First-principles data

Task: estimate the HSE06 hybrid DFT result for vanadium (V, which isn't a vacancy) on Ga's site in β-Ga2O3 (C2/m) (in its lowest form at each charge) (remark: the supercell may bias an open shell's anisotropy; not checked against measurements).
Answer: minimum eigenvalue of the elastic dipole tensor P(q = +1), electron chemical potential at the VBM (positive for a defect that expands the host) -2.2 eV, P_2 (principal elastic dipole components ordered P_1 ≤ P_2 ≤ P_3, positive = expansive), q = +1, E_F = E_VBM -0.3 eV and highest elastic dipole principal value for the defect with charge +1, Fermi level at the top of the valence band (expansion positive) -0.1 eV

Q: What does DD-r2SCAN give for a Nb-on-Zr substitution adjacent to an O self-interstitial (Nb_Zr–O_i) in monoclinic ZrO2 (in its lowest form at each charge) (remark: the supercell may bias an open shell's anisotropy; not checked against measurements)?
A: The minimum eigenvalue of the elastic dipole tensor P(q = -2), electron chemical potential at the VBM (positive for a defect that expands the host) is -3.4 eV, the P_2 (principal elastic dipole components ordered P_1 ≤ P_2 ≤ P_3, positive = expansive), q = -2, E_F = E_VBM is -0.4 eV and the highest elastic dipole principal value for the defect with charge -2, Fermi level at the top of the valence band (expansion positive) is 6.9 eV.

Task: estimate the DD-r2SCAN result for a Si-on-Ge substitution adjacent to a vacant O site (Si_Ge–Va_O) in rutile GeO2 (P42/mnm, No. 136) (in its lowest form at each charge) (remark: not checked against measurements).
Answer: minimum eigenvalue of the elastic dipole tensor P(q = +2), electron chemical potential at the VBM (positive for a defect that expands the host) -11.4 eV, P_2 (principal elastic dipole components ordered P_1 ≤ P_2 ≤ P_3, positive = expansive), q = +2, E_F = E_VBM -2.8 eV and highest elastic dipole principal value for the defect with charge +2, Fermi level at the top of the valence band (expansion positive) 9.8 eV

Q: What does r2SCAN meta-GGA give for Al on Si's site next to O on N's site in beta-Si3N4 (P63/m) (in its lowest form at each charge) (remark: not checked against measurements)?
A: The minimum principal component of the elastic dipole tensor for q = 0 (positive = expansive) is 1.8 eV, the median of the three elastic dipole tensor eigenvalues for the defect with charge 0 (positive when the crystal tends to expand) is 4.7 eV and the elastic dipole tensor, max. principal value (q = 0, > 0 for expansion) is 6.3 eV.

Q: What does r2SCAN meta-GGA give for an interstitial In atom (In_i) in zinc-blende GaP (in the lowest form on its migration path) (remark: a rival form or path lies close; not checked against measurements)?
A: The minimum eigenvalue of the elastic dipole tensor P(q = +1), electron chemical potential at the VBM (positive for a defect that expands the host) is 16.5 eV, the P_2 (principal elastic dipole components ordered P_1 ≤ P_2 ≤ P_3, positive = expansive), q = +1, E_F = E_VBM is 17.3 eV and the highest elastic dipole principal value for the defect with charge +1, Fermi level at the top of the valence band (expansion positive) is 17.3 eV.

Task: estimate the DFT (PBEsol) result for a substitutional In atom adjacent to a vacancy (In_Ni–Va_Ni) in fcc Ni (in the lowest form on its migration path) (remark: the same calculation in RPBE missed its lab check).
Answer: minimum principal component of the elastic dipole tensor (positive = expansive) 3.0 eV, intermediate principal elastic dipole component (sign convention: positive = expansive) 7.2 eV and P_1 (elastic dipole principal values ordered P_1 ≥ P_2 ≥ P_3, positive for dilatation of the crystal) 8.5 eV

Q: What does r2SCAN meta-GGA give for an Y-on-Hf substitution adjacent to a vacant O site (Y_Hf–Va_O) in Hf1 O2 (Pca21, No. 29) (in its lowest form at each charge) (remark: the supercell may bias an open shell's anisotropy; not checked against measurements)?
A: The minimum principal component of the elastic dipole tensor for q = 0 (positive = expansive) is 4.5 eV, the median of the three elastic dipole tensor eigenvalues for the defect with charge 0 (positive when the crystal tends to expand) is 5.3 eV and the elastic dipole tensor, max. principal value (q = 0, > 0 for expansion) is 8.1 eV.

Q: What does HSE06 hybrid DFT give for antisite C on the Si sublattice adjacent to a Sc-on-Si substitution (C_Si–Sc_Si) in 4H-SiC (in its lowest form at each charge) (remark: not checked against measurements)?
A: The minimum principal component of the elastic dipole tensor for q = 0 (positive = expansive) is -2.6 eV, the median of the three elastic dipole tensor eigenvalues for the defect with charge 0 (positive when the crystal tends to expand) is 2.2 eV and the elastic dipole tensor, max. principal value (q = 0, > 0 for expansion) is 19.2 eV.

Task: estimate the r2SCAN meta-GGA result for a P-on-Te substitution adjacent to a vacant Zn site (P_Te–Va_Zn) in zinc-blende ZnTe (in its lowest form at each charge) (remark: not checked against measurements).
Answer: minimum eigenvalue of the elastic dipole tensor P(q = -1), electron chemical potential at the VBM (positive for a defect that expands the host) -8.4 eV, P_2 (principal elastic dipole components ordered P_1 ≤ P_2 ≤ P_3, positive = expansive), q = -1, E_F = E_VBM -3.8 eV and highest elastic dipole principal value for the defect with charge -1, Fermi level at the top of the valence band (expansion positive) -0.2 eV

Task: estimate the r2SCAN meta-GGA result for a C-on-N substitution adjacent to a S-on-N substitution (C_N–S_N) in B1 N1 (F-43m, No. 216) (in its lowest form at each charge) (remark: not checked against measurements).
Answer: minimum eigenvalue of the elastic dipole tensor P(q = +1), electron chemical potential at the VBM (positive for a defect that expands the host) 20.9 eV, P_2 (principal elastic dipole components ordered P_1 ≤ P_2 ≤ P_3, positive = expansive), q = +1, E_F = E_VBM 29.5 eV and highest elastic dipole principal value for the defect with charge +1, Fermi level at the top of the valence band (expansion positive) 30.8 eV

Task: estimate the r2SCAN meta-GGA result for Na on Zn's site next to interstitial Li in wurtzite ZnO (P63mc) (in its lowest form at each charge) (remark: not checked against measurements).
Answer: minimum principal component of the elastic dipole tensor for q = 0 (positive = expansive) 8.1 eV, median of the three elastic dipole tensor eigenvalues for the defect with charge 0 (positive when the crystal tends to expand) 8.3 eV and elastic dipole tensor, max. principal value (q = 0, > 0 for expansion) 8.6 eV

Task: estimate the HSEsol result for a La-on-Hf substitution adjacent to a Ti-on-Hf substitution (La_Hf–Ti_Hf) in zircon-type HfSiO4 (in its lowest form at each charge) (remark: the supercell may bias an open shell's anisotropy; not checked against measurements).
Answer: minimum principal component of the elastic dipole tensor for q = 0 (positive = expansive) 12.5 eV, median of the three elastic dipole tensor eigenvalues for the defect with charge 0 (positive when the crystal tends to expand) 17.7 eV and elastic dipole tensor, max. principal value (q = 0, > 0 for expansion) 20.9 eV

Q: What does HSE06 hybrid DFT give for a Fe-on-Ga substitution adjacent to a Zn-on-Ga substitution (Fe_Ga–Zn_Ga) in α-GaN (in its lowest form at each charge) (remark: not checked against measurements)?
A: The minimum principal component of the elastic dipole tensor for q = 0 (positive = expansive) is -1.4 eV, the median of the three elastic dipole tensor eigenvalues for the defect with charge 0 (positive when the crystal tends to expand) is 4.0 eV and the elastic dipole tensor, max. principal value (q = 0, > 0 for expansion) is 4.4 eV.

Task: estimate the r2SCAN meta-GGA result for a Ga-on-Mg substitution adjacent to an interstitial H atom (Ga_Mg–H_i) in rock-salt MgO (in its lowest form at each charge) (remark: not checked against measurements).
Answer: minimum principal component of the elastic dipole tensor for q = 0 (positive = expansive) 7.8 eV, median of the three elastic dipole tensor eigenvalues for the defect with charge 0 (positive when the crystal tends to expand) 14.4 eV and elastic dipole tensor, max. principal value (q = 0, > 0 for expansion) 14.4 eV

Task: estimate the DFT (PBEsol) result for a Pd-on-Ta substitution adjacent to a vacant Ta site (Pd_Ta–Va_Ta) in theta-TaN (in the lowest form on its migration path) (remark: a rival form or path lies close; not checked against measurements).
Answer: minimum principal component of the elastic dipole tensor (positive = expansive) -21.5 eV, intermediate principal elastic dipole component (sign convention: positive = expansive) -0.1 eV and P_1 (elastic dipole principal values ordered P_1 ≥ P_2 ≥ P_3, positive for dilatation of the crystal) 1.5 eV

Q: What does HSE06 hybrid DFT give for a Si-on-Al substitution adjacent to a vacant Al site (Si_Al–Va_Al) in zinc-blende AlAs (in its lowest form at each charge) (remark: not checked against measurements)?
A: The minimum eigenvalue of the elastic dipole tensor P(q = -2), electron chemical potential at the VBM (positive for a defect that expands the host) is -8.2 eV, the P_2 (principal elastic dipole components ordered P_1 ≤ P_2 ≤ P_3, positive = expansive), q = -2, E_F = E_VBM is -7.7 eV and the highest elastic dipole principal value for the defect with charge -2, Fermi level at the top of the valence band (expansion positive) is -6.9 eV.